Computed values

DFT (r2SCAN) run on SnHgS2 in P-4m2 (remark: doubtful: it includes the strain energy of another functional's geometry) finished: energy of formation = -0.12 eV/atom
rVV10 run on Li2CuSb in F-43m finished: energy of formation = -0.39 eV/atom
SevenNet-0 (machine-learned potential) run on WNbC2 in Imm2 finished: energy of formation = -0.12 eV/atom
DFT (PBEsol) run on A15 Zr3Sn finished: energy of formation = -0.43 eV/atom
BLYP run on Ta2RuPt in I4/mmm finished: energy of formation = -0.48 eV/atom
DFT (LDA) run on WMoCGe in P3m1 finished: energy of formation = -0.02 eV/atom
vdW-DF2 run on SrPd in Cmcm finished: energy of formation = -0.94 eV/atom
DFT (LDA) run on TiTaRu2 in P4/mmm finished: energy of formation = -0.52 eV/atom
PET-MAD-S 1.6 (machine-learned potential) run on ordered Ta0.5Nb0.5C in P4/mmm finished: energy of formation = -0.72 eV/atom
RPBE run on In2AlNP2 in Imm2 (remark: doubtful: it includes the strain energy of another functional's geometry) finished: energy of formation = -0.16 eV/atom
AM05 run on half-Heusler NaZnAs finished: energy of formation = -0.21 eV/atom
PBE+D3(BJ) run on B2NP in Cm finished: energy of formation = -0.40 eV/atom